First-principles data

Calculations on HCl adsorbed on Cl-precovered Ru(0001) with 5.9 Cl atoms per nm² (slab area 1.02 × 10⁻¹⁴ cm² per cell) with rev-vdW-DF2 yield a shortest adsorbate-to-substrate Cl–Ru bond distance of 2.52 angstrom and a d(Cl–H) in the adsorbate of 1.33 angstrom.